First-principles data

sulfur on the oxygen site near the a-SiO2/1L-MoS2 interface (2.5 Å deep in the a-SiO2 layer measured from interface 2, bonded to 2 Si) was studied in TASK (remark: one site in one model; shallow levels aren't counted), where its most stable charge state from VBM to CBM of ML MoS2 equals 0.00 e.